DFT results

formula  space group  system  method  remark  result
MgZrPd2  P4/mmm  (110) surface, 9.1 Å film  mBEEF  -  N(E) within ~0.2 eV of E$_F$ 0.564 states/eV per atom
(110) MgYAu$_2$ surface  P4/mmm, tetragonal  7.2 Å film  MS0  -  N(E) within ~0.2 eV of E$_F$ 0.550 states/eV per atom
TiNb  I4/mmm  (110) surface, 8.2 Å film  DFT-r2SCAN  -  N(E) within ~0.2 eV of E$_F$ 1.302 states/eV per atom
Hf4SbAsP2  P-6m2  (11-20) surface, 9.3 Å film  DFT-HSE06  -  N(E) within ~0.2 eV of E$_F$ 0.264 states/eV per atom
V4Pd  Fmmm  (010) surface, 4.2 Å film  DFT-HSE06  -  N(E) within ~0.2 eV of E$_F$ 0.710 states/eV per atom
MnHgTe2  R-3m  -  DFT-PBEsol  -  N(E) within ~0.2 eV of E$_F$ 0.468 states/eV per atom; mean carrier speed at the Fermi energy 5.125 10⁵ m/s; spin polarization around the Fermi energy 10.12 %; G$_{VRH}$ 13.25 GPa; VRH Young's modulus 35.52 GPa; single-crystal elastic constant C11 63.28 GPa
ZrPd$_2$Au  I4/mmm, tetragonal  -  DFT-HSE06  -  N(E) within ~0.2 eV of E$_F$ 0.281 states/eV per atom; mean carrier speed at the Fermi energy 6.911 10⁵ m/s
GdPdAl  -  (10-10) film, about 12 Å thick, with Sc for the outermost Gd  DFT-r2SCAN  -  N(E) within ~0.2 eV of E$_F$ 0.631 states/eV per atom; spin polarization around the Fermi energy 15.43 %; largest atomic spin magnetic moment 7.152 Bohr magnetons
2H-TaS$_2$  -  -  DFT (LDA)  doubtful: the average over energy may be far from the value at the Fermi level itself, and can even change the other way  N(E) within ~0.2 eV of E$_F$ 0.793 states/eV per atom
Ga-III  I4/mmm  (100) surface, 11.2 Å film  OFR2  doubtful  N(E) within ~0.2 eV of E$_F$ 0.454 states/eV per atom
Zr$_2$Sn  -  (100)-oriented film, about 8 Å thick  DFT-PBEsol  -  N(E) within ~0.2 eV of E$_F$ 1.306 states/eV per atom
ordered AgTe$_{0.5}$S$_{0.5}$  Cmc2$_1$, orthorhombic  -  DFT-PBEsol  -  N(E) within ~0.2 eV of E$_F$ 0.153 states/eV per atom
(110) Ba$_8$AuIn$_2$ surface  C2/m, monoclinic  11.2 Å film  r2SCAN+SOC  -  N(E) within ~0.2 eV of E$_F$ 1.101 states/eV per atom
SiTe  R-3m, rhombohedral  -  DFT-r2SCAN  -  N(E) within ~0.2 eV of E$_F$ 0.098 states/eV per atom
(11-20) CuSe$_2$ surface  P6$_3$/mmc, hexagonal  9.5 Å film  DFT (LDA)  -  N(E) within ~0.2 eV of E$_F$ 0.583 states/eV per atom
(110) Au$_5$In surface  P2/m, monoclinic  11.4 Å film  WC  doubtful: the cells may differ in a second way, such as a distortion that only some of them made, so their differences needn't come from the stated change  N(E) within ~0.2 eV of E$_F$ 0.252 states/eV per atom
Ti$_4$C$_2$PSe  P-6m2, hexagonal  -  DFT-HSE06  -  N(E) within ~0.2 eV of E$_F$ 0.297 states/eV per atom
(100) Hf$_2$NiZnN surface  P4/nmm, tetragonal  11.9 Å film  DFT-HSE06  -  N(E) within ~0.2 eV of E$_F$ 0.357 states/eV per atom
(110) TaWGe$_2$Si$_2$ surface  P4/mmm, tetragonal  4.6 Å film  DFT-PBEsol  -  N(E) within ~0.2 eV of E$_F$ 0.634 states/eV per atom
HfTa4Ir5  P4/mmm  (110) surface, 6.1 Å film  DFT-HSE06  -  N(E) within ~0.2 eV of E$_F$ 0.626 states/eV per atom
La$_6$RhCo$_2$  P-31m, trigonal  -  DFT-HSE06  -  N(E) within ~0.2 eV of E$_F$ 0.727 states/eV per atom
Ga3B2P3Sb2  R3m  -  DFT-PBEsol  -  N(E) within ~0.2 eV of E$_F$ 0.124 states/eV per atom
(110) CoNiAs surface  F-43m, cubic  9.5 Å film  DFT-r2SCAN  -  N(E) within ~0.2 eV of E$_F$ 0.633 states/eV per atom
ZrAuIn  P63mc  (11-20) surface, 4.6 Å film  DFT-PBEsol  -  N(E) within ~0.2 eV of E$_F$ 1.050 states/eV per atom
LaNi2Si2  P4/nmm  -  DFT-PBEsol  -  N(E) within ~0.2 eV of E$_F$ 0.654 states/eV per atom
Cs2TcBr6  Fm-3m  (110) surface, 11.1 Å film  r2SCAN+SOC  doubtful: the average over energy may be far from the value at the Fermi level itself, and can even change the other way  N(E) within ~0.2 eV of E$_F$ 1.391 states/eV per atom
(010) Sr$_5$AgO$_6$ surface  C2/m, monoclinic  15.8 Å film  DFT-HSE06  -  N(E) within ~0.2 eV of E$_F$ 0.225 states/eV per atom
(11-20) MnFe$_3$Ni surface  R3m, rhombohedral  4.8 Å film  DFT-PBEsol  doubtful  N(E) within ~0.2 eV of E$_F$ 1.161 states/eV per atom; spin polarization around the Fermi energy -29.46 %; largest atomic spin magnetic moment 3.030 Bohr magnetons
RhPt2Ge4  C2/m  (010) surface, 8.4 Å film  DFT-r2SCAN  -  N(E) within ~0.2 eV of E$_F$ 0.435 states/eV per atom
CoCu2  P2/m  (110) surface, 8.5 Å film  DFT (LDA)  -  N(E) within ~0.2 eV of E$_F$ 1.095 states/eV per atom; spin polarization around the Fermi energy -72.88 %; largest atomic spin magnetic moment 1.690 Bohr magnetons
Hf3ZrC2N2  R3m  -  DFT-HSE06  -  N(E) within ~0.2 eV of E$_F$ 0.192 states/eV per atom
Cs₂WBr₆  Fm3̄m  (111) surface, 18.3 Å film  LDA+SOC  -  N(E) within ~0.2 eV of E$_F$ 1.067 states/eV per atom